Calculated properties

1. hexagonal La2O3 (P-3m1), Sn on La's site, charge 0, spin 1/2, about C3v symmetry, nucleus: La with 7 O at 2.40 to 2.74 Å, 5.63 Å from the atom with the most spin, mean of 3 alike: PBEsol on HSE06 geometries (remark: this charge is never the stable one; the isotropic part lacks core polarization) ¹³⁹La Fermi contact hyperfine coupling 18.3 MHz, anisotropic ¹³⁹La hyperfine coupling constant b (A∥ = a + 2b) 2.04 MHz